First-principles data

Mo(S2O5)(SO4) (Cc, No. 9); r²SCAN+U; distance to the next valence band of its spin: 0.10 eV
CeP5O14 (Pmna, No. 53); r²SCAN+U; distance to the next valence band of its spin: 0.00 eV; distance to the valence top of the other spin: 2.91 eV
Rb2PuO2F4 (C2/m); r2SCAN; distance to the next valence band of its spin: 0.31 eV; distance to the valence top of the other spin: 0.89 eV
La2AgPtO6 (C2/m, No. 12); r2SCAN; distance to the next valence band of its spin: 0.01 eV
Mg2In3CrS8 (R-3m); r2SCAN; distance to the next valence band of its spin: 0.00 eV
CsK2TcO4 (I-42m, No. 121); r2SCAN; distance to the next valence band of its spin: 0.13 eV
KWCl6 (C2/c); r²SCAN+U+rVV10; distance to the next valence band of its spin: 0.80 eV
LuRu3O9 (P21/m); r2SCAN; distance to the next valence band of its spin: 0.00 eV
Gd3ScO6 (R-3, No. 148); r2SCAN; distance to the next valence band of its spin: 0.00 eV
CsCrI3 (Pbcn, No. 60); r²SCAN+U+rVV10; distance to the next valence band of its spin: 0.00 eV
K2Ag(CO3)2 (C2/m, No. 12); r2SCAN; distance to the next valence band of its spin: 0.51 eV
FeO (C2/m, No. 12); r²SCAN+U; distance to the next valence band of its spin: 1.18 eV
Na2Ag2MnCl6 (C2/m, No. 12); r²SCAN+U+rVV10; distance to the next valence band of its spin: 0.04 eV
Sr2TiF7 (P21/c, No. 14); r²SCAN+U; distance to the next valence band of its spin: 0.00 eV
MgV(CO3)2 (R-3, No. 148); r²SCAN+U; distance to the next valence band of its spin: 0.04 eV
NiGeO3 (Pmma); r²SCAN+U; distance to the next valence band of its spin: 0.01 eV
Ra2AlAmO5 (P21, No. 4); r2SCAN; distance to the next valence band of its spin: 0.00 eV; distance to the valence top of the other spin: 2.72 eV
Sr2AlRuO6 (Fm-3m); r2SCAN; distance to the next valence band of its spin: 0.38 eV
Mn2O(PO4)2 (Pnma, No. 62); r²SCAN+U; distance to the next valence band of its spin: 0.00 eV
Ca2ScUO6 (P21/c, No. 14); r²SCAN+U; distance to the next valence band of its spin: 0.00 eV; distance to the valence top of the other spin: 1.29 eV
Cs4Y3NpS8 (R-3m, No. 166); r²SCAN+rVV10; distance to the next valence band of its spin: 0.03 eV
BaCa2RhO5 (Immm, No. 71); r2SCAN; distance to the next valence band of its spin: 0.02 eV
AgFe(SeO4)2 (C2/m, No. 12); r²SCAN+U; distance to the next valence band of its spin: 0.01 eV
NpI3Cl (Cmcm, No. 63); r²SCAN+rVV10; distance to the next valence band of its spin: 0.01 eV